Calculated properties

| compound | symmetry | system | theory | remark | result |
|---|---|---|---|---|---|
| intermetallic MnPt4Pd3 | C2/m | - | DFT-HSE06 | - | D(E) averaged from about 0.4 eV below to about 0.4 eV above EF 0.571 states/eV per atom; spin polarisation in the vicinity of the Fermi level -22.77 %; maximum local spin moment 4.299 μB |
| Ba1 Li2 S1 Se3 Si1 | Cm | arsenic atom occupying a sulfur lattice site, 1/8 substitution | GW (G0W0 from r²SCAN) | - | computed largest spacing between adjacent energy levels near the Fermi level 1.585 eV; computed energy gap between occupied and unoccupied states 1.395 eV |
| Bi2 S3 Sb6 Te9 | Pm | - | DFT-PBEsol | doubtful: the cell and its end members may not have kept one structure | alloy formation enthalpy from the P21/m parent compounds BiSb3S6 and BiSb3Te6 15.96 meV atom⁻¹ |
| titanium molybdenum niobium sulfide TiMo2NbS8 | Imm2 | neutral missing sulfur atom (site 3 of 4), 24-site supercell | GAM | - | D(E) averaged from about 0.4 eV below to about 0.4 eV above EF 0.349 states/eV per atom; spin polarisation in the vicinity of the Fermi level 25.09 %; M_tot per cell 2.209 μB; maximum local spin moment 0.429 μB |
| C1 Si7 | I-42m | boron atom occupying a carbon lattice site, 1/8 substitution | DFT-HSE06 | - | computed largest spacing between adjacent energy levels near the Fermi level 0.893 eV; computed energy gap between occupied and unoccupied states 0.000 eV |
| intermetallic Ni2Cu4Al (11-20) | R3m | 6.4 Å slab | DFT-PBEsol | doubtful | D(E) averaged from about 0.2 eV below to about 0.2 eV above EF 0.768 states/eV per atom; maximum local spin moment 0.436 μB |
| La5SnTe4 | I4/m | (110) surface, 14.4 Å film | HSE03 | - | electron work function 2.66 eV |
| intermetallic Co7Ni5 | Pmm2 | - | HISS | doubtful: the cells may be in different spin or electronic states, so their differences needn't come from the stated change | D(E) averaged from about 0.4 eV below to about 0.4 eV above EF 0.264 states/eV per atom; spin polarisation in the vicinity of the Fermi level -17.58 %; maximum local spin moment 2.144 μB |
| beta-HgS | F-43m | antimony atom occupying a sulfur lattice site, 1/16 substitution | DFT-HSE06 | - | substitution energy E_sub 1.86 eV |
| cobalt gallium germanide Co4Ga3Ge | P4/mmm | iron atom occupying a cobalt lattice site (8-fold site), 1/16 substitution | DFT-PBEsol | doubtful: the average over energy may be far from the value at the Fermi level itself, and can even change the other way | spin polarisation in the vicinity of the Fermi level 11.24 % |
| intermetallic SrIrRh2Ga4 (10-10) | R-3m | 4.8 Å slab | PET-MAD-S 1.6 (machine-learned potential) | doubtful: the cells may differ in a second way, such as a distortion that only some of them made, so their differences needn't come from the stated change | surface energy per unit area 1.45 J m-2 |
| strontium gold arsenide SrAuAs | P-6m2 | (11-20)-oriented surface, 4.4 Å slab | DFT-r2SCAN | - | surface energy per unit area 0.82 J m-2 |
| intermetallic Fe5Sn (100) | C2/m | 14.3 Å slab | DFT-PBEsol | - | D(E) averaged from about 0.2 eV below to about 0.2 eV above EF 0.786 states/eV per atom; spin polarisation in the vicinity of the Fermi level -25.73 %; maximum local spin moment 2.506 μB |
| Ba1 Ga2 Se2 Te2 | Cccm | neutral missing barium atom, 42-atom simulation cell, with respect to the elemental phases | PET-MAD-S 1.6 (machine-learned potential) | - | energy of formation 6.15 eV |
| Cm3CdO4 | Pm-3m | - | DFT-r2SCAN | not the ground state | net magnetization 2.68 μB per atom |
| intermetallic NiFe (100) | P4/nmm | 7.3 Å slab | vdW-DF-cx | doubtful: it includes the strain energy of another functional's geometry | surface energy per unit area 3.21 J m-2 |
| La6 Pt1 S2 Se3 | P-1 | - | DFT-r2SCAN | - | a 4.206 angstrom; b lattice parameter 8.598 angstrom; c-axis length 9.661 angstrom |
| InTe | Fm-3m | W substituting for In, 1 in 16 | MS1 | - | D(E) averaged from about 0.4 eV below to about 0.4 eV above EF 0.413 states/eV per atom |
| AuCu6Ga | P-6m2 | neutral Cu vacancy (site 2 of 2), 24-atom cell | DFT-r2SCAN | - | average outward displacement of the defect's nearest neighbors -0.023 angstrom; displacement d_max of the most displaced host atom 0.079 angstrom |
| In2AlAs3 | P63mc | (10-10) surface, 3.6 Å film | DFT-PBEsol | - | E_vac − E_CBM 3.59 eV |
| intermetallic AuAg3In (11-20) | R3m | 5.9 Å slab | DFT (LDA) | - | electron work function 4.47 eV |
| scandium aluminum nitride ScAl4N5 | Cm | neutral hydrogen interstitial defect, 50-atom simulation cell, with respect to the elemental phases | TPSS | doubtful: it includes the strain energy of another functional's geometry | energy of formation 2.19 eV |
| intermetallic Pd4NiAl5 (110) | P4/mmm | 4.2 Å slab | DFT-r2SCAN | - | average nearest-neighbor distance ⟨dNN⟩ 2.532 angstrom; geometric slab thickness excluding atomic radii 2.132 angstrom; minimum interatomic distance 2.431 angstrom |
| MgRuGa | Amm2 | (100) surface, 6.3 Å film | DFT-HSE06 | - | computed band gap Eg 0.00 eV |